DFT results

Within DFT (PBEsol), TiMoN₂ in P4/mmm is found to have a lowest optical phonon at the zone centre (negative if imaginary) of -222.3 cm⁻¹.
Within PET-OMat-S+D3(BJ) (machine-learned potential), BiSbS₂ in P3m1 is found to have a lowest optical phonon at the zone centre (negative if imaginary) of 18.02 cm⁻¹.
Within CHGNet 0.3.0 (machine-learned potential), Cs₂SiF₆ in Fm-3m (at 5 GPa) is found to have a lowest optical phonon at the zone centre (negative if imaginary) of 73.17 cm⁻¹.
ordered In₀.₅Al₀.₅N in P3m1 (+1% uniaxial strain along [0001]) was studied in MACE-MPA-0 (machine-learned potential), where its lowest optical phonon at the zone centre (negative if imaginary) equals 139.1 cm⁻¹.
Within DFT (PBE), InAlO₃ in P6₃/mmc (on the lattice of InGaO3) is found to have a lowest optical phonon at the zone centre (negative if imaginary) of 85.50 cm⁻¹.
ordered CdSe₀.₅Te₀.₅ in P-4m2 was studied in DFT (PBE), where its lowest optical phonon at the zone centre (negative if imaginary) equals 36.97 cm⁻¹.
Ir₂NiCuAl₄ in Cmmm was studied in PET-OMat-S (machine-learned potential), where its lowest optical phonon at the zone centre (negative if imaginary) equals 78.15 cm⁻¹.
ordered Si₀.₅Ge₀.₅ in P3m1 (+0.75% uniaxial strain along [0001]) was studied in PET-OMat-S (machine-learned potential), where its lowest optical phonon at the zone centre (negative if imaginary) equals 47.24 cm⁻¹.
In2AlAsSb2 in Imm2 (-4.5% biaxial strain in the (001) plane, other dimensions held) was studied in DFT (LDA), where its lowest optical phonon at the zone centre (negative if imaginary) equals 23.32 cm⁻¹.
CoNiAl₂ in P4/mmm (at 12 GPa) was studied in MEAM (force field) (remark: doubtful: it relaxed to a cell whose proportions differ from the given one's by over 8%), where its lowest optical phonon at the zone centre (negative if imaginary) equals 159.9 cm⁻¹.
SnZrS₂Te₂ in P-6m2 was studied in rVV10, where its lowest optical phonon at the zone centre (negative if imaginary) equals -97.75 cm⁻¹.
Within DFT (PBE), MgTiO₃ in P4mm is found to have a lowest optical phonon at the zone centre (negative if imaginary) of 103.2 cm⁻¹.
orthorhombic tridymite (SiO2) in C2221 (+1.6% uniaxial strain along [100], other dimensions held) was studied in DFT (r2SCAN), where its lowest optical phonon at the zone centre (negative if imaginary) equals 45.52 cm⁻¹.
CuSe in P4/nmm (-0.8% uniaxial strain along [110]) was studied in PBE+D3(BJ), where its lowest optical phonon at the zone centre (negative if imaginary) equals 111.4 cm⁻¹.
MoSSe in P63mc (+0.8% uniaxial strain along [1-100]) was studied in PET-OMat-S+D3(BJ) (machine-learned potential), where its lowest optical phonon at the zone centre (negative if imaginary) equals 26.90 cm⁻¹.
Within DFT (LDA), ordered Sn₀.₅Ge₀.₅ in P6₃mc (+2.4% uniaxial strain along [0001], other dimensions held) is found to have a lowest optical phonon at the zone centre (negative if imaginary) of 44.11 cm⁻¹.